DFT results

According to r2SCAN+U, monoclinic SrWF₅ (space group No. 15) has a rms displacement along one axis at 298 K (Sr) of 0.097 Å, a rms displacement along one axis at 298 K (W) of 0.087 Å and a rms displacement along one axis at 298 K (F) of 0.173 Å.
At the r2SCAN+rVV10 level, CuAu-type In₀.₅Ga₀.₅As shows a rms displacement along one axis at 298 K (In) of 0.104 Å, a rms displacement along one axis at 298 K (Ga) of 0.101 Å and a rms displacement along one axis at 298 K (As) of 0.094 Å.
At the r2SCAN+rVV10 level, orthorhombic BaTbAgTe₃ (space group No. 63) shows a rms displacement along one axis at 298 K (Ag) of 0.139 Å, a rms displacement along one axis at 298 K (Ba) of 0.122 Å, a rms displacement along one axis at 298 K (Tb) of 0.105 Å and a rms displacement along one axis at 298 K (Te) of 0.106 Å.
At the DFT-r2SCAN level, Ca2Cu2Ga (space group Immm) shows a rms displacement along one axis at 298 K (Ca) of 0.107 Å, a rms displacement along one axis at 298 K (Cu) of 0.108 Å and a rms displacement along one axis at 298 K (Ga) of 0.106 Å.
At the DFT-r2SCAN level, tetragonal K₃MnH₅ (space group No. 140) shows a rms displacement along one axis at 298 K (K) of 0.164 Å, a rms displacement along one axis at 298 K (Mn) of 0.139 Å and a rms displacement along one axis at 298 K (H) of 0.254 Å.
According to DFT-r2SCAN, cubic V₈C₇ (space group No. 212) has a rms displacement along one axis at 298 K (V) of 0.050 Å and a rms displacement along one axis at 298 K (C) of 0.056 Å.
According to DFT-r2SCAN, CaCu5-type LaCu5 (space group P6/mmm) has a rms displacement along one axis at 298 K (La) of 0.101 Å and a rms displacement along one axis at 298 K (Cu) of 0.095 Å.
According to r2SCAN+rVV10, Ba5PtSe4 (space group I4/mmm) has a rms displacement along one axis at 298 K (Ba) of 0.106 Å, a rms displacement along one axis at 298 K (Pt) of 0.131 Å and a rms displacement along one axis at 298 K (Se) of 0.105 Å.
At the DFT-r2SCAN level, Si3As4 (space group P-43m) shows a rms displacement along one axis at 298 K (Si) of 0.087 Å and a rms displacement along one axis at 298 K (As) of 0.089 Å.
According to r2SCAN+U, trigonal ZnCoTeO₆ (space group No. 163) has a rms displacement along one axis at 298 K (Zn) of 0.083 Å, a rms displacement along one axis at 298 K (Co) of 0.059 Å, a rms displacement along one axis at 298 K (Te) of 0.058 Å and a rms displacement along one axis at 298 K (O) of 0.074 Å.
According to DFT-r2SCAN, orthorhombic CsPr(SO₄)₂ (cesium praseodymium sulfate) (space group No. 52) has a rms displacement along one axis at 298 K (Cs) of 0.137 Å, a rms displacement along one axis at 298 K (Pr) of 0.104 Å, a rms displacement along one axis at 298 K (S) of 0.100 Å and a rms displacement along one axis at 298 K (O) of 0.124 Å.
At the r2SCAN+rVV10 level, C7H7NO6Zn (space group C2/c) shows a rms displacement along one axis at 298 K (N) of 0.112 Å, a rms displacement along one axis at 298 K (H) of 0.179 Å, a rms displacement along one axis at 298 K (Zn) of 0.115 Å, a rms displacement along one axis at 298 K (C) of 0.113 Å and a rms displacement along one axis at 298 K (O) of 0.143 Å.
At the r2SCAN+rVV10 level, rhombohedral SmSI (space group No. 166) shows a rms displacement along one axis at 298 K (Sm) of 0.111 Å, a rms displacement along one axis at 298 K (S) of 0.113 Å and a rms displacement along one axis at 298 K (I) of 0.130 Å.
According to DFT-r2SCAN, AgAuTeS3 (space group P21/m) has a rms displacement along one axis at 298 K (Ag) of 0.156 Å, a rms displacement along one axis at 298 K (Au) of 0.101 Å, a rms displacement along one axis at 298 K (Te) of 0.115 Å and a rms displacement along one axis at 298 K (S) of 0.114 Å.
At the DFT-r2SCAN level, 2H-gallium(III) phosphide shows a rms displacement along one axis at 298 K (Ga) of 0.082 Å and a rms displacement along one axis at 298 K (P) of 0.077 Å.
According to DFT-r2SCAN, Ba2ScHO3 (space group I4mm) has a rms displacement along one axis at 298 K (Ba) of 0.085 Å, a rms displacement along one axis at 298 K (Sc) of 0.072 Å, a rms displacement along one axis at 298 K (O) of 0.100 Å and a rms displacement along one axis at 298 K (H) of 0.171 Å.
According to DFT-r2SCAN, Na3BiO3 (space group I-43m) has a rms displacement along one axis at 298 K (Na) of 0.111 Å, a rms displacement along one axis at 298 K (Bi) of 0.090 Å and a rms displacement along one axis at 298 K (O) of 0.108 Å.
According to DFT-r2SCAN, cubic Laves phase TiCo₂ has a rms displacement along one axis at 298 K (Ti) of 0.089 Å and a rms displacement along one axis at 298 K (Co) of 0.071 Å.
At the r2SCAN+U level, rhombohedral Ca₃ZnMnO₆ (space group No. 167) shows a rms displacement along one axis at 298 K (Ca) of 0.075 Å, a rms displacement along one axis at 298 K (Zn) of 0.082 Å, a rms displacement along one axis at 298 K (Mn) of 0.057 Å and a rms displacement along one axis at 298 K (O) of 0.083 Å.
At the DFT-r2SCAN level, orthorhombic BaSbO₂Cl (space group No. 63) shows a rms displacement along one axis at 298 K (Ba) of 0.099 Å, a rms displacement along one axis at 298 K (Sb) of 0.089 Å, a rms displacement along one axis at 298 K (O) of 0.106 Å and a rms displacement along one axis at 298 K (Cl) of 0.129 Å.
At the DFT-r2SCAN level, trigonal ordered In₀.₂₅Ga₀.₇₅N (space group No. 156) shows a rms displacement along one axis at 298 K (In) of 0.069 Å, a rms displacement along one axis at 298 K (Ga) of 0.062 Å and a rms displacement along one axis at 298 K (N) of 0.068 Å.
At the r2SCAN+rVV10 level, Nb2PS10 (space group P21212) shows a rms displacement along one axis at 298 K (Nb) of 0.105 Å, a rms displacement along one axis at 298 K (P) of 0.119 Å and a rms displacement along one axis at 298 K (S) of 0.132 Å.
According to DFT-r2SCAN, Ti5Se4 (space group I4/m) has a rms displacement along one axis at 298 K (Ti) of 0.079 Å and a rms displacement along one axis at 298 K (Se) of 0.078 Å.
According to DFT-r2SCAN, tetragonal AgCrTeF₂ (space group No. 123) has a rms displacement along one axis at 298 K (Ag) of 0.157 Å, a rms displacement along one axis at 298 K (Cr) of 0.080 Å, a rms displacement along one axis at 298 K (Te) of 0.109 Å and a rms displacement along one axis at 298 K (F) of 0.123 Å.